First-principles data

Calculations on a Ta-for-Np substitution (next to 4 O and 2 S) in Np<sub>4</sub>SO<sub>3</sub> (Pm-3m, no. 221) (6.25% Ta) with HSE06 yield a net spin moment of the cell of 60.96 μB and a largest spin moment on one atom of 3.472 μB.

Calculations on a Pt-for-Ni substitution (site 1 of 2) in δ-dinickel silicide (1 in 16) with r²SCAN-L (remark: doubtful: it includes the strain energy of another functional's geometry) yield a substitution energy of 0.14 eV.

With GGA-PBEsol, we obtain for a (111)-oriented film of ordered W<sub>0.5</sub>Mo<sub>0.5</sub> (about 7 Å thick, with Ta for the outermost W) a work function of 3.81 eV.

With r²SCAN+D3(BJ), we obtain for a Ni-for-Mo substitution in 2H-molybdenum diselenide (1 in 8) a lattice constant a of 3.316 Å, a lattice constant c of 12.91 Å, a mean distance from the doped site to its 6 nearest neighbours of 2.463 Å and a change in volume per atom of 0.161 %.

Calculations on a neutral S-on-Ni antisite (site 2 of 2) in Cs<sub>2</sub>Ni<sub>3</sub>S<sub>4</sub> (cesium nickel sulfide) (Fmmm, no. 69) (36-atom cell, from the pure elements) with HSE06 yield a defect formation energy of 2.95 eV.

Calculations on the (311) face of Sr<sub>2</sub>Rh intermetallic (Fm-3m, no. 225) (10.9 Å film) with WC (remark: doubtful: the cells may differ in a second way, such as a distortion that only some of them made, so their differences needn't come from the stated change) yield a density of states within about 0.2 eV of the Fermi level of 0.696 states/eV per atom.

With GGA-PBEsol, we obtain for Co substituting for Ru in TiRuAl5 (P4/mmm) (1 in 4) a density of states within about 0.4 eV of the Fermi level of 0.431 states/eV per atom.

Calculations on a (100)-oriented film of Fe<sub>5</sub>Rh intermetallic (about 13 Å thick, with Ni for the outermost Fe) with r²SCAN yield a density of states within about 0.2 eV of the Fermi level of 0.674 states/eV per atom, a spin polarisation near the Fermi level of -63.67 % and a largest spin moment on one atom of 2.914 μB.

With HSEsol, we obtain for a (0001)-oriented film of Mg<sub>2</sub>Sc<sub>3</sub>Pd<sub>4</sub> intermetallic (about 9 Å thick (on the ordered crystal's own axes), with Hf for the outermost Sc) a work function of 3.02 eV.

Calculations on the (001) face of IrBiO<sub>4</sub> (iridium bismuth oxide) (P2<sub>1</sub>/c, no. 14) (3.7 Å film) with GGA-PBEsol yield an electron affinity of 4.78 eV.

With LDA, we obtain for Sb substituting for S (site 4 of 4) in V2TaMoS8 (P-6m2) (1 in 24) (remark: doubtful: it includes the strain energy of another functional's geometry) a substitution energy of 2.08 eV.

Calculations on Zr2TaSe6 (R-3) with LDA (remark: doubtful: the average over energy may be far from the value at the Fermi level itself, and can even change the other way) yield a density of states within about 0.2 eV of the Fermi level of 0.418 states/eV per atom.

With BEEF-vdW, we obtain for the (100) face of CdVO<sub>3</sub> (cadmium vanadium oxide) (Pnma, no. 62) (21.4 Å film) an electron affinity of 3.76 eV.

With MACE-MPA-0 (machine-learned potential), we obtain for AlGa<sub>3</sub>P<sub>3</sub>Sb (R3m, no. 160) an elastic constant C44 of 32.01 GPa, a Poisson's ratio (Hill average) of 0.294, a Vickers hardness (empirical estimate) of 5.184 GPa, a longitudinal speed of sound in a polycrystal of 5.351 km/s, a transverse speed of sound in a polycrystal of 2.889 km/s and an elastic Debye temperature of 338.8 K.

Calculations on Hf<sub>2</sub>MnIn intermetallic (P4/mmm, no. 123) with r²SCAN yield a lattice constant a of 3.211 Å, a lattice constant c of 7.155 Å, a density of 11.86 g/cm³, a mean distance to the nearest neighbour of 2.810 Å and a shortest distance between two atoms of 2.722 Å.

Calculations on a P-for-N substitution (site 3 of 4) in W<sub>4</sub>NbCN<sub>4</sub> (P3m1, no. 156) (8.33% P) with GGA-PBEsol yield a density of states within about 0.4 eV of the Fermi level of 0.394 states/eV per atom.

With DD-r²SCANH, we obtain for ZnRb<sub>2</sub>Po<sub>2</sub> (Ibam, no. 72) a computed widest gap near the Fermi level of 2.495 eV and a computed gap between filled and empty levels of 2.495 eV.

With HSE06, we obtain for the (10-10) face of Ca<sub>4</sub>RhAg<sub>3</sub> intermetallic (R-3m, no. 166) (7.3 Å film) a work function of 2.87 eV.

Calculations on the (100) face of Cu<sub>8</sub>P (copper phosphide) (I4/mmm, no. 139) (11.3 Å film) with PET-MAD-S 1.6 (machine-learned potential) yield a surface energy of 1.61 J/m².

With mBEEF, we obtain for a neutral Mg-on-Au antisite (next to 6 Au, 1 Ga and 7 Mg) in Mg<sub>5</sub>Au<sub>6</sub>Ga intermetallic (C2/m, no. 12) (24-atom cell, from the pure elements) (remark: doubtful: it includes the strain energy of another functional's geometry) a defect formation energy of 0.63 eV.

Calculations on a (100)-oriented film of PdZrAs<sub>2</sub> (palladium zirconium arsenide) (about 8 Å thick (on the ordered crystal's own axes)) with WC yield a work function of 4.46 eV.

Calculations on NbTlOBr<sub>4</sub> (C2, no. 5) with r²SCAN+rVV10 yield a hole mass (harmonic mean over directions) of 0.596 m_e.

Calculations on the (10-10) face of WCr<sub>2</sub> intermetallic (P6<sub>3</sub>/mmc, no. 194) (12.4 Å film) with HISS yield a density of states within about 0.2 eV of the Fermi level of 0.538 states/eV per atom.

With r²SCAN+D3(BJ)-ATM, we obtain for hafnium silicate (HfSiO<sub>4</sub>) (I4<sub>1</sub>/amd, no. 141) a computed widest gap near the Fermi level of 6.022 eV and a computed gap between filled and empty levels of 6.022 eV. Experimentally, HfSiO4 (amorphous) has a band gap of 6.0 eV.

With HISS, we obtain for an O-for-P substitution (site 1 of 2) in MgPtP (magnesium platinum phosphide) (Pmc2<sub>1</sub>, no. 26) (1 in 8) a density of states within about 0.4 eV of the Fermi level of 0.211 states/eV per atom.

Calculations on a neutral missing O atom (site 3 of 3) in PtBaAs<sub>2</sub>O<sub>8</sub> (C2/m, no. 12) (36-atom cell) with DD-RSH-CAM yield a computed widest gap near the Fermi level of 4.609 eV and a computed gap between filled and empty levels of 4.609 eV.

With r²SCAN+D3(BJ)-ATM, we obtain for ordered Mg<sub>0.5</sub>Zn<sub>0.5</sub>La (Fm-3m, no. 225) an energy of formation of -0.18 eV per atom.

Calculations on an I-for-Se substitution in 2H-tantalum diselenide (P6<sub>3</sub>/mmc, no. 194) (1 in 16) with r²SCAN+D3(BJ) yield a lattice constant a of 3.463 Å, a lattice constant c of 13.11 Å, a mean distance from the doped site to its 3 nearest neighbours of 2.861 Å and a change in volume per atom of 1.934 %.

Calculations on a neutral missing O atom (next to 1 Hf and 1 Zr) in Ba<sub>3</sub>Hf<sub>2</sub>ZrO<sub>9</sub> (barium hafnium zirconium oxide) (P-3m1, no. 164) (45-atom cell) with HLE16 yield a computed widest gap near the Fermi level of 3.295 eV and a computed gap between filled and empty levels of 0.350 eV.

Calculations on Sr12SiGe3O4 (Pm) with HSE06 yield a computed band gap of 0.85 eV.

With r²SCAN+SOC, we obtain for a neutral Ir-on-Ta antisite in ZrTa<sub>2</sub>Ir<sub>2</sub>Ga<sub>2</sub> intermetallic (R-3m, no. 166) (28-atom cell) a density of states within about 0.4 eV of the Fermi level of 0.407 states/eV per atom.

With mTASK, we obtain for the (100) face of GaAl<sub>2</sub>As<sub>3</sub> (gallium aluminum arsenide) (Pmn2<sub>1</sub>, no. 31) (12.1 Å film) an electron affinity of 3.53 eV.